Within optB86b-vdW, AgI [P63mc] is found to have a formation enthalpy of -0.18 eV per atom. When AgI (phase not stated) is measured, the formation enthalpy is -61.84 kJ/mol (298 K).
monoclinic Pt2LaSr3Ba4 [C2] was studied in DFT-r2SCAN, where its formation enthalpy equals -0.46 eV per atom.
rhombohedral TiGaLaRaO6 [R3] was studied in r2SCANh, where its formation enthalpy equals -3.09 eV per atom.
Within DFT-r2SCAN, orthorhombic NiTiP [Pnma] is found to have a formation enthalpy of -1.13 eV per atom.
Within vdW-DF3-opt2, MgInAlS4 [Imma] is found to have a formation enthalpy of -1.06 eV per atom.
tetragonal AlY2Ge2 [P4/mbm] was studied in DFT-r2SCAN, where its formation enthalpy equals -0.80 eV per atom.
Within DFT-r2SCAN, monoclinic Mg2Lu2LiAsS4 [C2/m] is found to have a formation enthalpy of -1.78 eV per atom.
Within DFT-PBEsol, Ra3ThHg4 [P4/mmm] is found to have a formation enthalpy of -0.38 eV per atom.